Calculated properties

According to r2SCAN+rVV10, the reaction O-H* + O-Ti(OEt)3* → (O)2Ti(OEt)2* + EtOH (later ligand exchange; following O-H* + Ti(OEt)4 → O-Ti(OEt)3* + EtOH; the grafted Ti is bonded to one O of the surface) on amorphous SiO<sub>2</sub> with 4.1 × 10¹⁴ OH groups/cm² (1.45 nm² cell) (remark: may be largely strain; one patch of a glass that a learned potential made) has a post-reaction HOMO level of the slab relative to E<sub>vac</sub> (any gaseous by-product removed) of -7.28 eV, a vacuum-referenced LUMO level of the slab after the step and desorption of any gaseous product of -2.91 eV and a difference in surface-normal dipole per cell, reacted surface without any gaseous product minus the step's starting surface (positive towards the vacuum) of -0.05 e Å.
According to PBEsol ΔSCF on r2SCAN+rVV10 geometries, a C atom (bonded to N and 3 C) of intact adsorbed Ta(NtBu)(NEt2)3 on clean (111) surface of iridium (coverage 0.63 per nm²) (remark: not checked against measurements) has a core-level C 1s binding-energy shift (relative to C bonded to N and 3 C in gaseous Ta(NtBu)(NEt2)3, after adding the adsorbate-free surface's work function) of 0.58 eV.
At the DFT-HSE06 level, Re<sub>Ti</sub> in tetragonal SrTiO<sub>3</sub> (charge 0, spin 3/2, about C4h symmetry, nucleus: Ti with 6 O at 1.93 to 1.96 Å, 3.92 Å from the atom with the most spin, mean of 6 alike) (remark: some of the distortion may be the host's own) shows a net spin within the atom's Voronoi cell of 0.043 electrons and a N<sub>d</sub>↑ − N<sub>d</sub>↓ in the atom's PAW sphere of 0.043 electrons.
At the DFT-HSE06 level, an O vacancy with added N near the interface of nitrided SiO2 on the polar faces of 4H-SiC (0.9 Å into the amorphous SiO2 from interface 1, the Si face, (0001), of 4H-SiC against nitrided SiO2) (remark: one site in one model; not checked against measurements) shows a ΔE<sub>pass</sub> (molecular N<sub>2</sub> reference, E<sub>F</sub> at 4H-SiC midgap, negative if exothermic) of -0.35 eV and a passivation energy using NH<sub>3</sub>, liberating 3/2 H<sub>2</sub>, negative when exothermic, with E<sub>F</sub> at gap centre of 4H-SiC of 0.76 eV.